{"formula": "monoclinic UPb3Li2S6", "sg": "C2/m", "xc": "r²SCAN", "minimum Li–S interatomic distance [Å]": 2.70, "minimum U–S interatomic distance [Å]": 2.71, "minimum Pb–S interatomic distance [Å]": 2.87}
{"formula": "triclinic TlIBr3", "sg": "P-1", "xc": "r²SCAN+rVV10", "minimum I–Br interatomic distance [Å]": 2.66, "minimum Tl–Br interatomic distance [Å]": 3.26}
{"formula": "orthorhombic ZnZr2P", "sg": "Amm2", "xc": "r²SCAN", "minimum Zn–P interatomic distance [Å]": 2.44, "minimum Zr–P interatomic distance [Å]": 2.74, "minimum Zr–Zn interatomic distance [Å]": 2.74}
{"formula": "hexagonal CrZr6Te2", "sg": "P-62m", "xc": "r²SCAN", "minimum Zr–Cr interatomic distance [Å]": 2.67, "minimum Zr–Te interatomic distance [Å]": 3.00}
{"formula": "monoclinic CuTl3Br9", "sg": "Cc", "xc": "r²SCAN+U+rVV10", "minimum Cu–Br interatomic distance [Å]": 2.39, "minimum Tl–Br interatomic distance [Å]": 2.53}
{"formula": "triclinic KRb6Cs2F", "sg": "P1", "xc": "r²SCAN", "minimum Rb–F interatomic distance [Å]": 2.74, "nearest-neighbour Rb–Rb distance [Å]": 3.91, "minimum Rb–K interatomic distance [Å]": 4.78, "minimum Cs–Rb interatomic distance [Å]": 5.06, "minimum Cs–K interatomic distance [Å]": 5.10}
{"formula": "monoclinic PtSr8P2", "sg": "C2/m", "xc": "r²SCAN", "minimum Sr–Pt interatomic distance [Å]": 2.99, "minimum Sr–P interatomic distance [Å]": 3.03}
{"formula": "monoclinic GaCr4V", "sg": "C2/m", "xc": "r²SCAN", "nearest-neighbour Cr–Cr distance [Å]": 2.53, "minimum V–Cr interatomic distance [Å]": 2.58, "minimum Cr–Ga interatomic distance [Å]": 2.62}
{"formula": "monoclinic Ga5Mg6", "sg": "C2/m", "xc": "r²SCAN", "nearest-neighbour Ga–Ga distance [Å]": 2.60, "minimum Mg–Ga interatomic distance [Å]": 2.78}
{"formula": "trigonal PuSc2Ba3O9", "sg": "P-3m1", "xc": "r²SCAN", "minimum Sc–O interatomic distance [Å]": 2.03, "minimum Pu–O interatomic distance [Å]": 2.06, "minimum Ba–O interatomic distance [Å]": 2.88}
{"formula": "cubic ZnRu2Sb", "sg": "Fm-3m", "xc": "r²SCAN", "minimum Ru–Sb interatomic distance [Å]": 2.68, "minimum Ru–Zn interatomic distance [Å]": 2.68}
{"formula": "monoclinic Rh3Ca", "sg": "C2/m", "xc": "r²SCAN", "nearest-neighbour Rh–Rh distance [Å]": 2.59, "minimum Ca–Rh interatomic distance [Å]": 3.00}
{"formula": "monoclinic BeBrF", "sg": "P21/c", "xc": "r²SCAN+rVV10", "minimum Be–F interatomic distance [Å]": 1.53, "minimum Be–Br interatomic distance [Å]": 2.20}
{"formula": "monoclinic Nb2TaScC4", "sg": "P2/m", "xc": "r²SCAN", "minimum Nb–C interatomic distance [Å]": 2.22, "minimum Ta–C interatomic distance [Å]": 2.24, "minimum Sc–C interatomic distance [Å]": 2.27}
{"formula": "CsH2BrF8", "sg": "C2/m", "xc": "r²SCAN", "minimum H–F interatomic distance [Å]": 0.95, "minimum Br–F interatomic distance [Å]": 1.87, "minimum Cs–F interatomic distance [Å]": 3.10}
{"formula": "hexagonal Sc4GeC2Bi", "sg": "P-6m2", "xc": "r²SCAN", "minimum Sc–C interatomic distance [Å]": 2.26, "minimum Sc–Ge interatomic distance [Å]": 2.91, "minimum Sc–Bi interatomic distance [Å]": 3.21}